At the DFT (PBEsol) level, the (010) surface of TaNbSb2 (Imm2) (5.6 Å film) shows a γ_surf of 1.80 J m-2.
According to PET-OMat-S (machine-learned potential), the (110) surface plane of tetragonal Pb₃S₂Se (I4/mmm) (9.0 Å thick film) has a γ_surf of 0.22 J m-2.
According to DFT (PBE), the (100) surface of Pb4SnS4Se (I4mm) (8.5 Å film) has a γ_surf of 0.21 J m-2.
At the DFT (PBEsol) level, the (100) surface plane of rutile WO₂ (12.5 Å thick film) shows a γ_surf of 1.93 J m-2.
At the MACE-MPA-0 (machine-learned potential) level, the (010) surface plane of monoclinic Si₂CGe (Cm) (5.2 Å thick film) shows a γ_surf of 1.11 J m-2.
At the MS2 level, the (11-20) surface of wurtzite GaP (P63mc) (5.8 Å film) (remark: doubtful: it includes the strain energy of another functional's geometry) shows a γ_surf of 0.83 J m-2. Measurements on GaP (zinc-blende, F-43m) find a surface energy of 1.9 J/m² ((110) face).
According to DFT (PBE), the (101̄0) surface plane of trigonal Ni₂CoSi₆ (P3̄m1) (9.8 Å thick film) (remark: doubtful: it includes the strain energy of another functional's geometry) has a γ_surf of 1.53 J m-2.
At the AM05 level, the (100) surface plane of MnP-type RhGe (11.3 Å thick film) (remark: doubtful: it includes the strain energy of another functional's geometry) shows a γ_surf of 2.27 J m-2.
At the DFT (r2SCAN) level, the (100) surface plane of monoclinic Au₄ZrLu (C2/m) (4.4 Å thick film) (remark: doubtful: it includes the strain energy of another functional's geometry) shows a γ_surf of 1.38 J m-2.
At the r²SCAN+rVV10 level, the (100) surface plane of θ-CuAl₂ (12.0 Å thick film) (remark: doubtful: it includes the strain energy of another functional's geometry) shows a γ_surf of 1.66 J m-2.
According to DFT (PBEsol), the (010) surface plane of FeB-type TiSi (Pnma) (3.6 Å thick film) has a γ_surf of 2.22 J m-2.
According to DFT (PBE), the (112̄0) surface plane of rhombohedral AlBAsSb (R3m) (7.8 Å thick film) has a γ_surf of 0.13 J m-2.
According to PET-MAD-S 1.6 (machine-learned potential), the (110) surface plane of cubic InBTeF₄ (F4̄3m) (5.4 Å thick film) (remark: doubtful: the cells may differ in a second way, such as a distortion that only some of them made, so their differences needn't come from the stated change) has a γ_surf of -0.30 J m-2.
At the PET-OMat-S (machine-learned potential) level, the (112̄0) surface plane of hexagonal LaLu (P6̄m2) (5.3 Å thick film) shows a γ_surf of 0.81 J m-2.
At the DFT (PBEsol) level, the (010) surface plane of orthorhombic AlIn₂As₃ (Imm2) (12.6 Å thick film) shows a γ_surf of 0.57 J m-2.
At the DFT (PBE) level, the (11-20) surface of BaHfCCl (R3m) (3.6 Å film) shows a γ_surf of 0.64 J m-2.
According to DFT (PBEsol), the (010) surface plane of monoclinic TiSiN₂O (Cc) (5.8 Å thick film) has a γ_surf of 1.59 J m-2.
According to CHGNet 0.3.0 (machine-learned potential), the (010) surface plane of B31 NiSi (8.5 Å thick film) has a γ_surf of 1.32 J m-2.
According to SevenNet-0+D3(BJ) (machine-learned potential), the (110) surface plane of hafnon (HfSiO₄) (7.0 Å thick film) has a γ_surf of 1.57 J m-2.
At the optB88-vdW level, the (112̄0) surface plane of rhombohedral GaInPSb (R3m) (8.4 Å thick film) (remark: doubtful: it includes the strain energy of another functional's geometry) shows a γ_surf of 0.37 J m-2.
According to DFT (PBE), the (001) surface plane of tetragonal Cu₂Ru (I4/mmm) (11.6 Å thick film) has a γ_surf of 1.61 J m-2.
According to PET-MAD-S 1.6 (machine-learned potential), the (010) surface plane of MnP-type PdGe (5.3 Å thick film) has a γ_surf of 1.16 J m-2.
At the PET-MAD-S 1.6 (machine-learned potential) level, the (112̄0) surface plane of rhombohedral ordered Hg₀.₅Zn₀.₅Se (R3m) (10.4 Å thick film) shows a γ_surf of 0.26 J m-2.
At the vdW-DF level, the (100) surface of YCuAs2 (P4/nmm) (7.7 Å film) (remark: doubtful: it includes the strain energy of another functional's geometry) shows a γ_surf of 1.07 J m-2.
According to LDA (VWN), the (110) surface plane of galena (PbS) (Fm3̄m) (4.3 Å thick film) (remark: doubtful: it includes the strain energy of another functional's geometry) has a γ_surf of 0.34 J m-2.
According to PET-MAD-S 1.6 (machine-learned potential), the (010) surface plane of orthorhombic W₂VGe₂Si₄ (Fmmm) (15.9 Å thick film) has a γ_surf of 1.82 J m-2.
At the DFT (PBEsol) level, the (100) surface plane of umangite (Cu₃Se₂) (6.2 Å thick film) shows a γ_surf of 1.15 J m-2.
At the DFT (r2SCAN) level, the (101̄1) surface plane of rhombohedral Cu₄Pt (R3̄m) (4.5 Å thick film) (remark: doubtful: it includes the strain energy of another functional's geometry) shows a γ_surf of 1.78 J m-2.
According to DFT (PBEsol), the (112̄0) surface plane of rhombohedral Ca₂N (R3̄m) (3.6 Å thick film) has a γ_surf of 0.67 J m-2.
According to DFT (PBE), the (010) surface of PdNiSi2 (Pmc21) (17.5 Å film) (remark: doubtful: it includes the strain energy of another functional's geometry) has a γ_surf of 1.71 J m-2.
According to DFT (PBEsol), the (100) surface plane of C49 TiSi₂ (5.3 Å thick film) has a γ_surf of 2.32 J m-2.
At the PBE+D3(BJ)+U level, the (010) surface plane of monoclinic Zn₃Hg₂CdSe₆ (Cm) (6.3 Å thick film) (remark: doubtful: it includes the strain energy of another functional's geometry) shows a γ_surf of 0.40 J m-2.